Calculations on monoclinic ordered NaAl0.5In0.5Si2O6 (space group C2) with MACE-MPA-0 (machine-learned potential) yield a formation energy of -2.72 eV/atom.

With PBE+U, we obtain for a (100)-oriented monoclinic ordered Zr0.5Ti0.5O2 surface (space group C2/m) (15.2 Å slab) an electron affinity of 3.40 eV.

With PBE, we obtain for a (110)-oriented L10 NiPt surface (7.7 Å slab) a net magnetic moment of 0.51 μB/atom.

Calculations on the (11-20) surface of Rb2PtC2 (space group P-3m1) (8.2 Å film) with PBE yield a surface energy of 0.34 J/m2.

Calculations on a thin film exposing the (100) face of LaGaO3 (~8 Å thick) with PBEsol+D3(BJ) yield an ionization energy of 6.14 eV.

With SCAN, we obtain for HfGeO4 (space group P21/m) (remark: doubtful: it includes the strain energy of another functional's geometry) a formation energy of -2.76 eV/atom.

With PBE, we obtain for a Si substitutional on N in rhombohedral ordered Sc0.5Ga0.5N (space group R-3m) (12.5% Si-doped) (remark: doubtful) a net spin moment of the cell of 0.093 μB and a largest spin moment on one atom of 0.014 μB.

Calculations on orthorhombic Mn2CoIrSi2 (space group Pmc21) with LDA yield a net magnetic moment of 0.84 μB/atom.

With PBE, we obtain for a (11-20)-oriented hexagonal GaSe surface (space group P63/mmc) (5.8 Å slab) a density of states within about 0.4 eV of the Fermi level of 0.314 states/eV per atom.

Calculations on a (001)-oriented monoclinic ordered Hf0.5Ti0.5Si2 surface (space group C2/m) (19.2 Å slab) with PET-MAD-S 1.6 (machine-learned potential) yield a surface energy of 1.67 J/m2.

With vdW-DF, we obtain for a two-dimensional crystal of O1-NiO2 (3 layers thick) a cleavage energy of 0.42 J/m2.

Calculations on a (110)-oriented cubic InN surface (space group F-43m) (14.1 Å slab) with PBE yield an ionization energy of 5.12 eV.